Computed values

According to DFT-PBEsol, galena (lead sulfide) (Fm-3m) has a ΔHf of -0.56 eV/atom. In the lab, it shows a formation enthalpy of -100.4 kJ/mol (298 K).
According to DFT (r2SCAN), Se substituting for P (site 2 of 2) in In5NP2As2 (R3m) (25% Se) has a cell parameter a of 4.134 Å, a c of 51.31 Å, a mean dopant-site bond length (CN = 4) of 2.726 Å and an atomic volume change ΔΩ/Ω0 of 2.649 %.
At the DFT-PBEsol level, a neutral Li-on-Sn antisite in Li4Mg2PbSn (R-3m) (32-atom cell) shows an electronic density of states near the Fermi level (within about 0.4 eV) of 0.269 states/eV per atom.
At the SCAN level, a neutral vacant Mo site (Va_Mo) (next to 6 Se) in ordered W0.5Mo0.5Se1.5Te0.5 (P3m1) (supercell size: 36 atoms) (remark: doubtful: the moment doesn't fit the electron count, so bands are partly filled on this k-mesh) shows a M_tot per cell of 1.123 μ_B and a highest spin moment of any atom of 0.132 μ_B.
According to DFT (r2SCAN), a neutral vacant S site (Va_S) (site 3 of 4) in ordered MgS0.5Se0.375Te0.125 (P3m1) (supercell size: 48 atoms, reference: pure elements) has a defect formation enthalpy ΔHf of 4.91 eV.
According to PET-MAD-S 1.6 (machine-learned potential), ordered Zr0.5Ti0.5Si (Pmn2_1) (remark: without LO-TO splitting) has a highest Γ-point phonon frequency of 418 cm⁻¹.
At the PBE+D3 level, the (010) Te2GeO6 surface (P2_1/c) (film thickness 10.3 Å) shows an E_vac − E_VBM of 6.51 eV.
At the r²SCAN0 level, ordered Ge0.75Si0.25 (P3m1) shows a computed largest energy gap near the Fermi level of 1.375 eV and a computed HOMO-LUMO gap of 1.375 eV.
According to DFT-PBEsol, α′-FeCo has a net magnetization of 2.26 μB per atom. Experimentally, it has a saturation moment per atom of 2.35 μB (CuZn type, 0 K, ordered state).
At the DFT-PBE level, the (010) GaTi2Si surface (Pmc2_1) (film thickness 15.3 Å) shows an average nearest-neighbor distance ⟨dNN⟩ of 2.551 Å, a separation of the film's two opposite outermost atomic planes of 14.98 Å and a shortest interatomic distance of 2.477 Å.
According to DFT-PBEsol, a (001)-oriented surface of SnTe2 (tin ditelluride) (Pa-3) (film thickness 11.2 Å) has an electronic density of states near the Fermi level (within about 0.2 eV) of 0.365 states/eV per atom.
According to DFT-PBEsol, the (010) SiGe2N4 surface (P2_1/m) (film thickness 4.5 Å) has an average nearest-neighbor distance ⟨dNN⟩ of 1.745 Å, a separation of the film's two opposite outermost atomic planes of 3.762 Å and a shortest interatomic distance of 1.630 Å.